First-principles data

Cs2Pm2PaSe6 (C2/m) by r2SCAN+rVV10 shifted to the HSE06 gap (remark: 4f levels left out) → computed E_onset − Eg 0.06 eV, photon energy hν at the 10 per micron onset of direct absorption 4.26 eV, direct-transition absorption coefficient α(589 nm) 1.4 per μm, ideal solar conversion efficiency of a 0.5 micron thick PV cell without phonon-assisted absorption 15.4 %
RbVBrCl₄ (C2/m, #12) by r2SCAN+U+rVV10 shifted to the HSE06 gap → computed E_onset − Eg 0.02 eV, photon energy hν at the 10 per micron onset of direct absorption 3.11 eV, direct-transition absorption coefficient α(589 nm) 0.00 per μm, ideal solar conversion efficiency of a 0.5 micron thick PV cell without phonon-assisted absorption 10.4 %
NpZr3N6 (R-3) by r2SCAN shifted to the HSE06 gap → computed E_onset − Eg 0.38 eV, photon energy hν at the 10 per micron onset of direct absorption 3.03 eV, direct-transition absorption coefficient α(589 nm) 0.00 per μm, ideal solar conversion efficiency of a 0.5 micron thick PV cell without phonon-assisted absorption 9.9 %
C₄H₂Cl₂N₂S (P2₁/c, #14) by r2SCAN+rVV10 shifted to the HSE06 gap → computed E_onset − Eg 0.09 eV, photon energy hν at the 10 per micron onset of direct absorption 3.47 eV, direct-transition absorption coefficient α(589 nm) 0.00 per μm, ideal solar conversion efficiency of a 0.5 micron thick PV cell without phonon-assisted absorption 1.4 %